Computed values

r2SCAN run on Ti₃La₂O₉ (space group No. 197) finished: E_f = -3.5 eV/atom
r2SCAN+rVV10 run on Ag2Cd3Al (space group P63/mmc) finished: E_f = 0.0 eV/atom
r2SCAN run on Pb₃Sr₅F (space group No. 140) finished: E_f = -1.3 eV/atom
r2SCAN+rVV10 run on CsNb16Si4Te16 (space group P4/m) finished: E_f = -0.8 eV/atom
HSE06 run on cubic LaAlO3 (space group Pm-3m) finished: E_f = -3.4 eV/atom [experimental value: LaAlO3 (R-3c): formation enthalpy = -3.7185 eV/atom (298 K)]
LDA run on RuV₃Si₈ (space group No. 123) finished: E_f = -0.5 eV/atom
r2SCAN run on Ag3NbSe4 (space group P-43m) finished: E_f = -0.5 eV/atom
r2SCAN run on gamma-Y2Si2O7 (space group P21/c) finished: E_f = -3.5 eV/atom
r2SCANh run on PdCo₄Y₈Si₄I₇ (space group No. 160) finished: E_f = -1.0 eV/atom
HSEsol run on Zn₁₆Mg₁₅NaHTe₃₁ (space group No. 8) finished: E_f = -0.7 eV/atom
r2SCAN run on NiW₂P₄ (space group No. 166) finished: E_f = -0.4 eV/atom
r2SCAN run on GaNbO2 (space group P-6m2) finished: E_f = -2.0 eV/atom
r2SCAN run on VWMn2Si8 (space group Pmmm) finished: E_f = -0.2 eV/atom
r2SCAN+rVV10 run on Zn2TeS (space group I-42d) finished: E_f = -0.7 eV/atom
HSE06 run on Nb₂BaO₆ (space group No. 165) finished: E_f = -3.0 eV/atom
r2SCAN+rVV10 run on Cs₃PF₆Te (space group No. 127) finished: E_f = -2.5 eV/atom